Calculated properties

Calculations on one CH4 molecule in amorphous SiOCN with 11 at.% H (Si40O40N18C10H14 model) (most stable location in one simulation box, center-to-nearest-atom distance in undisturbed glass: 2.6 Å, shortest H···H contact: 2.35 Å) with PBE0-D3(BJ) on r2SCAN+rVV10 geometries (remark: not checked against measurements; the glass is a bond-switching model) yield a solution energy (from the free gas, negative if bound) of -0.39 eV.
With PBEsol, we obtain for a perovskite SrTiO3 supercell of 8 formula units with 1 Ti replaced by Zn and another 2 by Nb (most stable configuration found, fully relaxed, P1 symmetry, pseudocubic a ≤ b ≤ c) (remark: not checked against measurements; functionals give different space groups) a lattice constant a of 3.908 Å, a lattice constant b of 3.909 Å, a lattice constant c of 3.968 Å, a volume per formula unit of 60.61 Å³ and a mean bond angle at the anions that join octahedra of 168.7 degrees.
With HISS, we obtain for oxygen vacancy in 4:2:3 amorphous In-Ga-Zn oxide (In:Ga:Zn cation ratio) (E_F at CBM, ½O2 as reference state, 168-atom structure no. 2) (remark: a learned potential made the glass; not checked against measurements) a formation energy at the most stable site (charge +2) of 2.57 eV and a formation energy at the most stable site (charge 0) of 2.29 eV.
Calculations on the 28 Ga atoms in amorphous multicomponent oxide with In, Ga and Zn cations in a mole ratio of 2:2:1 (quenched sample no. 8, free of defects) with r2SCAN (remark: not checked against measurements; a learned potential made the glass) yield a mean initial-state Ga 1s binding-energy shift (of the 25 bonded to 4 O, relative to the mean of all) of 0.03 eV.
Calculations on the mean line of the regular In atoms inside the amorphous In2O3 in a stack of a-HfO2 on a-In2O3 with PBEsol on HSE06 geometries (remark: one small model of the interface) yield a standard deviation over atoms of the initial-state In 3d shift of 0.19 eV.
With HSE06, we obtain for the carbon-carbon pair (C_O–C_O) in baddeleyite-type hafnia (charge -1, spin 1/2, on the O site with 4 Hf at a mean 2.20 Å and the O site with 3 Hf at a mean 2.08 Å, about C1 symmetry, nucleus: Hf with 6 O at 2.02 to 2.51 Å and 1 C at 2.23 Å, 2.23 Å from the atom with the most spin) (remark: hardly checked against measurements for such a metal; the orbital term is left out, and may be large; the isotropic part lacks core polarization) a principal ¹⁷⁷Hf hyperfine value (smallest in size) of -21.4 MHz, a principal ¹⁷⁷Hf hyperfine value (middle in size) of -27.8 MHz and a principal ¹⁷⁷Hf hyperfine value (largest in size) of -31.6 MHz.
With rev-vdW-DF2//r2SCAN+rVV10, we obtain for the reaction Ge2H5* → GeH2* + GeH3* (decomposition of an adsorbed fragment; the group's GeH3 moves to a surface Si atom that is two bonds from its site, and its Ge atom bonds to a surface Si atom that is bonded to its site) at the two atoms of one dimer (Si-Ge2H5 and Si-H) on otherwise clean Si0.5Ge0.5(001)-(2×1) strained to the Si lattice constant (−2.0%) (2.36 nm² surface cell) (remark: r2SCAN+rVV10 missed its lab check on barriers; one random arrangement of the alloy; the saddle covers only part of the step) an activation barrier of 1.93 eV.
With PBE0-D3(BJ)/SMD//B3LYP-D4, we obtain for OH⁻-induced Si–H bond rupture in SiH2(SiH3)-H (a molecular model of silicon) in aqueous media (extra explicit waters: 3, etchant: 1 M, mechanism: associative) (remark: this method missed its lab check; the change with temperature is unreliable) a log10 of the Eyring rate per bond in s⁻¹ (80 °C, 1 mol/L of etchant) of 2.1.
Calculations on an O atom (bonded to 3 Ga and 1 Zn; to 2 Ga and 1 Zn without the defect; 2.88 Å from the defect) at an O vacancy holding one H (charge +1; as H on metal; the missing O was bonded to 2 Ga and 1 Zn; nearest metals Ga at 1.8 Å, Zn at 2.0 Å, Ga at 2.5 Å, Zn at 3.1 Å and Ga at 3.3 Å) in non-crystalline Ga-Zn oxide of metal composition Ga:Zn = 2:1 with r2SCAN (remark: such values missed their lab check; a learned potential made the glass) yield a quadrupole coupling C_Q of ¹⁷O of -2.38 MHz and a field-gradient asymmetry η of 0.87.
With rev-vdW-DF2//r2SCAN+rVV10, we obtain for the removal of one surface atom as GaF(g) on initially clean GaAs(110) with 8.9 adsorbed HF molecules per nm² (1.35 nm² surface cell) (remark: not checked against measurements; an upper bound) a removal energy (at the easiest site found, with any ligands taken from the surface) of 2.38 eV.
With transition-state theory with Eckart tunneling on r2SCAN-D4//ωB97X-D3(BJ), we obtain for the gas-phase reaction HfCpCl3 + cyclo[CH2SiH2CH2SiH2] → Hf(CH2SiH2CH2SiH2(cyclo[CHCHCHCHCH]))Cl3 (second reactant: a molecular model of a carbosilane ring of two Si; surface modeled: a low-k organosilicate) (remark: not checked against measurements; another of the model's groups binds in the highest saddle, which may lie too low) a log10 of the rate constant in cm³ molecule⁻¹ s⁻¹ (100 °C, high-pressure limit) of -44.5, a log10 of the rate constant in cm³ molecule⁻¹ s⁻¹ (200 °C, high-pressure limit) of -38.5, a log10 of the rate constant in cm³ molecule⁻¹ s⁻¹ (300 °C, high-pressure limit) of -34.6 and a log10 of the rate constant in cm³ molecule⁻¹ s⁻¹ (400 °C, high-pressure limit) of -31.8.
Calculations on an adlayer of atomic I on Mo/Si-terminated tetragonal MoSi2(110) (1.25 nm² cell) with optB88-vdW//rev-vdW-DF2 (remark: not checked against measurements; the surface itself rearranges) yield a mean formation energy per adsorbate (8.0 per nm², against I2(g)) of -1.23 eV.
With B2GP-PLYP-D3(BJ)//ωB97X-D3(BJ), we obtain for gaseous W(CO)(NH3) (name: ammine(carbonyl)tungsten) (remark: not checked against measurements) a vertical ionization energy of 5.84 eV, an adiabatic ionization energy of 5.82 eV, a vertical electron affinity of 0.23 eV, an adiabatic electron affinity of 0.46 eV and an anion vertical detachment energy of 0.56 eV.
With transition-state theory on rev-vdW-DF2//r2SCAN+rVV10, we obtain for the etch step (*Si)2(*SiH)SiH + HCl(g) → (*Si)(*SiH)SiHCl + *SiH (HCl breaking the Si-Si back bond; biaxially strained by +2%) on Si(100)-(2×1), with one H on each dimer atom (1.23 nm² cell) (remark: r2SCAN+rVV10 missed its lab check on barriers) a log10 of the rate of crossing the barrier in s⁻¹ (from the gas at 1 Torr, per free site, 25 °C) of -12.5, a log10 of the rate of crossing the barrier in s⁻¹ (from the gas at 1 Torr, per free site, 250 °C) of -5.8, a log10 of the rate of crossing the barrier in s⁻¹ (from the gas at 1 Torr, per free site, 600 °C) of -2.1, a log10 of the rate constant of crossing the barrier in s⁻¹ (from the adsorbed state, 25 °C) of -6.4 and a log10 of the rate constant of crossing the barrier in s⁻¹ (from the adsorbed state, 250 °C) of 1.5.
With ωB97M-V/SMD//B3LYP-D4, we obtain for H2SO4-assisted hydrolysis of the Si–O bond in the SiO2 cluster model Si(OH)2F-OSi(OH)3 in aqueous solution (explicit solvation by 3 extra waters, 1 molar etchant in preassociated form, associative channel) (remark: this method missed its lab check) an electronic energy of the third intermediate relative to the separated reactants (adduct) of -28.2 kJ/mol, an electronic energy of the fourth transition state relative to the separated reactants (Si-O breaks) of -18.2 kJ/mol and an electronic energy of the product complex relative to the separated reactants of -37.2 kJ/mol.
With CCSD(T)//ωB97X-D3(BJ), we obtain for electron-impact ion-pair formation from gas-phase CHF=CH giving CHFC⁺ and H⁻ (parent molecule: 2-fluorovinyl radical) (remark: not checked against measurements) a thermochemical threshold energy at 0 K of 14.36 eV.